{"formula": "Co2NiCu2", "sg": "P3m1", "case": "Li substituting for Cu (site 4 of 4), 25% Li", "xc": "DFT (PBEsol)", "largest on-site spin moment [μB]": 1.632}